Computed values

crystal; symmetry; case; expt.; method; remark; result
TiCo2Ni; P4/mmm, no. 123; +0.8% equibiaxial strain in (100); -; PBEsol; -; "density of states within about 0.2 eV of the Fermi level 0.917 states/eV per atom; mean Fermi velocity 2.417 10⁵ m/s; spin polarisation near the Fermi level -56.41 %; largest spin moment on one atom 0.917 μB; energy relative to the unstrained cell 0.990 meV/atom; mean in-plane stress, positive in tension 2.108 GPa"
Fe2SeTe; P4mm, no. 99; biaxially strained by -3.6% in the (001) plane, cell otherwise fixed; -; r2SCAN+rVV10; -; "density of states within about 0.2 eV of the Fermi level 0.524 states/eV per atom; mean Fermi velocity 3.753 10⁵ m/s; spin polarisation near the Fermi level 49.62 %; largest spin moment on one atom 2.424 μB"
Ge4SiC3; P3m1; -; -; r2SCAN; doubtful; density of states within about 0.2 eV of the Fermi level 0.208 states/eV per atom
VFeNiGe; F-43m, no. 216; -; -; LDA; -; "density of states within about 0.2 eV of the Fermi level 1.389 states/eV per atom; mean Fermi velocity 1.388 10⁵ m/s; spin polarisation near the Fermi level -34.65 %; largest spin moment on one atom 0.569 μB"
PdFePt3Ni3; P-4m2, no. 115; -; -; r2SCAN; -; "density of states within about 0.2 eV of the Fermi level 0.694 states/eV per atom; spin polarisation near the Fermi level -52.84 %; largest spin moment on one atom 3.327 μB"
δ-WN; P-6m2; -; -; PW91; -; "density of states within about 0.2 eV of the Fermi level 0.518 states/eV per atom; mean Fermi velocity 6.973 10⁵ m/s"
Hf2VN3; P-3m1, no. 164; lattice fixed to that of Hf2ZrN3; -; TPSS; -; density of states within about 0.2 eV of the Fermi level 0.537 states/eV per atom
RuSi; P63/mmc, no. 194; -; -; PBE; -; "density of states within about 0.2 eV of the Fermi level 0.536 states/eV per atom; mean Fermi velocity 2.294 10⁵ m/s; energy relative to the P213 structure 239.8 meV/atom"
Ni2AgAl; Fm-3m, no. 225; -; -; MS2; -; "density of states within about 0.2 eV of the Fermi level 0.591 states/eV per atom; mean Fermi velocity 5.000 10⁵ m/s"
WMoN2; Imm2; -0.8% biaxial strain in the (010) plane; -; PBEsol; -; "density of states within about 0.2 eV of the Fermi level 0.422 states/eV per atom; energy relative to the unstrained cell 3.133 meV/atom; mean in-plane stress, positive in tension -6.137 GPa"
Ti3S2Se4; P-3m1; -; -; PBE+D3(BJ); -; density of states within about 0.2 eV of the Fermi level 0.294 states/eV per atom
Cs2PtAuF6; Fm-3m, no. 225; -; -; TPSS; -; density of states within about 0.2 eV of the Fermi level 0.179 states/eV per atom
Hf2Zr3CN4; R-3m, no. 166; -0.5% equibiaxial strain in (0001); -; r2SCAN; -; "density of states within about 0.2 eV of the Fermi level 0.310 states/eV per atom; energy relative to the unstrained cell 0.982 meV/atom; mean in-plane stress, positive in tension -2.443 GPa"
HfVS4; -; sheet, +0.8% uniaxial strain in its plane, at right angles to a shortest lattice vector; -; PBE; -; "density of states within about 0.2 eV of the Fermi level 0.459 states/eV per atom; spin polarisation near the Fermi level 94.71 %; largest spin moment on one atom 1.063 μB; energy relative to the unstrained cell 0.427 meV/atom; uniaxial stress, positive in tension 0.558 N/m"
CaZn2Sb2; P-3m1, no. 164; -1.5% equibiaxial strain in (0001); -; LDA; -; "density of states within about 0.2 eV of the Fermi level 0.041 states/eV per atom; energy relative to the unstrained cell 4.036 meV/atom; mean in-plane stress, positive in tension -1.804 GPa"
R-phase BiFeO3; -; +1% uniaxial deformation along [11-20]; unstrained BiFeO3 (R3c): ordered moment = 3.75 μB (for Fe); PBE; not the ground state; "density of states within about 0.2 eV of the Fermi level 0.605 states/eV per atom; spin polarisation near the Fermi level -57.46 %; largest spin moment on one atom 3.369 μB; energy relative to the unstrained cell 0.401 meV/atom; uniaxial stress, positive in tension 1.162 GPa"
CoPdNi2; Pmm2; +2.4% biaxial strain in the (010) plane; -; PBEsol; -; "density of states within about 0.2 eV of the Fermi level 1.459 states/eV per atom; mean Fermi velocity 2.007 10⁵ m/s; spin polarisation near the Fermi level -78.36 %; largest spin moment on one atom 1.835 μB; energy relative to the unstrained cell 13.97 meV/atom; mean in-plane stress, positive in tension 7.546 GPa"
Nb3Sn; Pm-3m, no. 221; -1.5% equibiaxial strain in (111); -; PBEsol; -; "density of states within about 0.2 eV of the Fermi level 0.999 states/eV per atom; mean Fermi velocity 3.074 10⁵ m/s"
WTi2; I4/mmm, no. 139; +1.5% equibiaxial strain in (001); -; optB88-vdW; -; "density of states within about 0.2 eV of the Fermi level 1.741 states/eV per atom; mean Fermi velocity 2.607 10⁵ m/s"
ZrTa4C5; C2/m, no. 12; biaxially strained by +2.4% in the (001) plane, cell otherwise fixed; -; PBEsol; -; "density of states within about 0.2 eV of the Fermi level 0.301 states/eV per atom; energy relative to the unstrained cell 30.60 meV/atom; mean in-plane stress, positive in tension 17.05 GPa"
Ta2W; Fmmm, no. 69; +1.5% uniaxial deformation along [100]; -; PBEsol; -; "density of states within about 0.2 eV of the Fermi level 0.911 states/eV per atom; mean Fermi velocity 5.653 10⁵ m/s; energy relative to the unstrained cell 2.636 meV/atom; uniaxial stress, positive in tension 3.291 GPa"
SrSn2; P6/mmm; -; -; r2SCAN; -; "density of states within about 0.2 eV of the Fermi level 0.450 states/eV per atom; elastic constant C11 47.04 GPa; elastic constant C12 64.90 GPa; elastic constant C13 12.93 GPa; elastic constant C33 44.35 GPa; elastic constant C44 15.82 GPa"
WTiO4; Cmmm, no. 65; -1% uniaxial deformation along [100]; -; PBE; -; "density of states within about 0.2 eV of the Fermi level 0.622 states/eV per atom; energy relative to the unstrained cell 1.793 meV/atom; uniaxial stress, positive in tension -4.881 GPa"
HfWN2; P-6m2, no. 187; sheared by +4.5% between the [0001] and [11-20] axes; -; PBEsol; -; "density of states within about 0.2 eV of the Fermi level 0.168 states/eV per atom; mean Fermi velocity 2.584 10⁵ m/s"